| Compound | Symmetry | System | Functional | Remark | Result |
|---|---|---|---|---|---|
| α-quartz silica | - | boron substituting for silicon adjacent to an interstitial copper atom, total spin moment of 1 μB in the -1 charge state and 0 μB in the -2 charge state, with a metastable structure in the -1 charge state | HSE06 | it has rearranged away from the named sites; one charge is never the lowest (negative U); such values missed their lab check | relaxation energy (charge -1, from the geometry of charge -2) 1.12 eV; Huang Rhys factor (charge -1, from the geometry of charge -2) 41; effective phonon energy (charge -1, along the -1/-2 configuration coordinate) 21 meV; relaxation energy (charge -2, from the geometry of charge -1) 1.14 eV; Huang Rhys factor (charge -2, from the geometry of charge -1) 40; effective phonon energy (charge -2, along the -1/-2 configuration coordinate) 22 meV |
| diffusion of the pair of substitutional P and a vacancy on Rh sites along the Σ3 (111)[1$\bar{1}$0] symmetric tilt grain boundary in CsCl-type RhAl | - | - | PBEsol | not checked against measurements | migration barrier (along [1-10]) 1.82 eV; migration barrier (along [11-2]) 1.82 eV; migration barrier in the easiest direction minus the bulk's -1.67 eV; migration barrier in the easiest direction minus the bulk's, plus the segregation energy -3.98 eV |
| grain boundary diffusion of Ru in bcc Mo along the Σ3(111)[1$\bar{1}$0] symmetric tilt boundary | - | - | RPBE | the same calculation in r2SCAN missed its lab check | energy of the substitutional Ru above the most stable state of Ru there 0.00 eV; energy of the Ru interstitial or interstitialcy above the most stable state of Ru there 0.72 eV |
| titanium disilicide | Fddd | V randomly substituted for Ti, 36% of Ti sites, equivalent to 11.9 per 100 total lattice sites | PBEsol | - | density of states at the Fermi level 0.24 states/(eV atom) |